Computed values

Task: estimate the r²SCAN+rVV10 result for a free-standing (101) film of 8 cation layers cut from polar orthorhombic (Pca21) Hf0.5Zr0.5O2 (polar axis c, Hf and Zr in alternate planes, with 3 × (O added as a peroxide) on each face per 37 Å² cell) (remark: not checked against measurements).
Answer: cation interlayer distance d_7,8, counted from the positive polar face 1.771 angstrom